Computed values

r2SCAN meta-GGA gives Ca3PbS4 (Pmmm, no. 47) a nearest neighbours (Ca–S) of 2.82 Å and a nearest neighbours (Pb–S) of 2.89 Å.